orthorhombic YWN3 [Pna21] was studied in r²SCAN, where its formation energy equals -1.19 eV/atom.